{"formula": "Sr2HfZrO6", "sg": "Fm-3m", "xc": "SCAN", "hole eff. mass (directional harmonic avg.) [m0]": 1.259}
{"formula": "NaKTaNbO6", "sg": "R3", "xc": "optB86b-vdW", "remark": "doubtful", "hole eff. mass (directional harmonic avg.) [m0]": 1.956}
{"formula": "Pb2SbNbO6", "sg": "Amm2", "case": "+2.4% biaxial (001) strain at constant perpendicular cell length", "xc": "GGA-PBEsol", "hole eff. mass (directional harmonic avg.) [m0]": 1.053, "elastic strain energy [meV atom⁻¹]": 11.25, "average in-plane stress (tensile positive) [GPa]": 4.921}
{"formula": "Li2AsPS6", "sg": "Cm", "case": "+3% biaxial (100) strain at constant perpendicular cell length", "xc": "PBE+SOC", "remark": "doubtful", "hole eff. mass (directional harmonic avg.) [m0]": 1.089}
{"formula": "SnZrS4", "case": "two-dimensional (2D) nanosheet", "xc": "r2SCAN+rVV10", "hole eff. mass (directional harmonic avg.) [m0]": 0.463}
{"formula": "ordered AlSe0.25S0.75", "sg": "P-3m1", "case": "P-3m1 ordered phase, 17% dissimilar pairs", "xc": "r²SCAN", "hole eff. mass (directional harmonic avg.) [m0]": 0.576}
{"formula": "Ta3VO10", "sg": "Amm2", "xc": "r²SCAN", "remark": "doubtful", "hole eff. mass (directional harmonic avg.) [m0]": 3.983}
{"formula": "SiGe5N8", "sg": "I-4", "xc": "TASK", "remark": "doubtful", "hole eff. mass (directional harmonic avg.) [m0]": 1.393}
{"formula": "Sc2InAl2N5", "sg": "R3m", "xc": "r²SCAN", "hole eff. mass (directional harmonic avg.) [m0]": 0.648}
{"formula": "LaBiAl2O6", "sg": "R32", "case": "+2.25% shear strain between [1-100] and [0001]", "xc": "GGA-PBE", "remark": "doubtful: the cells may differ in a second way, such as a distortion that only some of them made, so their differences needn't come from the stated change", "hole eff. mass (directional harmonic avg.) [m0]": 1.492}
{"formula": "Tl6SiGeF14", "sg": "Cmmm", "xc": "LAK", "remark": "doubtful", "hole eff. mass (directional harmonic avg.) [m0]": 1.240}
{"formula": "In4Se3S", "sg": "P3m1", "xc": "LDA", "remark": "doubtful: the gap is so narrow that the bands may be inverted", "hole eff. mass (directional harmonic avg.) [m0]": 0.086}
{"formula": "Lu4Ti3O12", "sg": "R-3", "case": "-1% biaxial strain in the (0001) plane", "xc": "GGA-PBEsol", "remark": "doubtful", "hole eff. mass (directional harmonic avg.) [m0]": 0.954}
{"formula": "Ga3PAs2", "sg": "P3m1", "xc": "LDA", "hole eff. mass (directional harmonic avg.) [m0]": 0.098}
{"formula": "In2AlPAs2", "sg": "Imm2", "case": "+3% [010]/[001] shear strain", "xc": "r²SCAN", "hole eff. mass (directional harmonic avg.) [m0]": 0.175, "elastic strain energy [meV atom⁻¹]": 3.364, "shear stress τ [GPa]": 1.408}
{"formula": "SnSi7C8", "sg": "R3m", "xc": "GGA-PBE", "hole eff. mass (directional harmonic avg.) [m0]": 0.620}
{"formula": "Sr2HfTiO6", "sg": "P4/m", "xc": "PBE+U", "hole eff. mass (directional harmonic avg.) [m0]": 1.221}
{"formula": "InTaO4", "sg": "Cmmm", "xc": "r²SCAN", "hole eff. mass (directional harmonic avg.) [m0]": 1.920}
{"formula": "ScTlMo2O8", "sg": "P-3m1", "xc": "GGA-PBEsol", "hole eff. mass (directional harmonic avg.) [m0]": 1.191}
{"formula": "AlB2N2Sb", "sg": "Cm", "xc": "r2SCAN+rVV10", "hole eff. mass (directional harmonic avg.) [m0]": 0.404}
{"formula": "Ba2ZrTiO6", "sg": "P4/mmm", "case": "ε_[110] = -1.5%, uniaxial", "xc": "r²SCAN", "remark": "doubtful", "hole eff. mass (directional harmonic avg.) [m0]": 1.259}
{"formula": "BaSrHf2O6", "sg": "P4/mmm", "case": "+1.2% [110]/[001] shear strain", "xc": "SCAN", "remark": "doubtful", "hole eff. mass (directional harmonic avg.) [m0]": 1.267}
{"formula": "InAlO3", "sg": "R32", "case": "+2.25% [0001] uniaxial strain, lateral dimensions fixed", "xc": "optB88-vdW", "remark": "doubtful", "hole eff. mass (directional harmonic avg.) [m0]": 1.905}
{"formula": "Ti2SnGeO8", "sg": "Cmm2", "xc": "TPSS", "hole eff. mass (directional harmonic avg.) [m0]": 1.620}
{"formula": "Sn2ZrTiO6", "sg": "P4mm", "xc": "revTPSS", "hole eff. mass (directional harmonic avg.) [m0]": 0.434}
{"formula": "Al2B4N3As3", "sg": "Amm2", "xc": "rev-vdW-DF2", "hole eff. mass (directional harmonic avg.) [m0]": 0.540}
{"formula": "LaScB2Se6", "sg": "R-3", "case": "in the LaScB2S6 lattice", "xc": "GGA-PBEsol", "hole eff. mass (directional harmonic avg.) [m0]": 0.404}
{"formula": "RbPbI2Br", "sg": "Pmmm", "case": "2 GPa", "xc": "LDA", "hole eff. mass (directional harmonic avg.) [m0]": 0.264}
{"formula": "monoclinic HfO2", "sg": "P21/c", "case": "-1.5% biaxial strain in the (100) plane, other dimensions held", "xc": "GGA-PBE", "remark": "doubtful", "hole eff. mass (directional harmonic avg.) [m0]": 2.571}
{"formula": "AlB4N4P", "sg": "Cm", "xc": "LDA", "remark": "doubtful", "hole eff. mass (directional harmonic avg.) [m0]": 0.450}
{"formula": "Pb2HfZrO6", "sg": "P4mm", "case": "under biaxial strain of +2% in the (100) plane", "xc": "GGA-PBEsol", "remark": "doubtful", "hole eff. mass (directional harmonic avg.) [m0]": 0.586}
{"formula": "GeSc2Te4", "case": "two-dimensional (2D) nanosheet", "xc": "GGA-PBEsol", "hole eff. mass (directional harmonic avg.) [m0]": 0.258, "average in-plane Young's modulus of the sheet [N/m]": 87.70}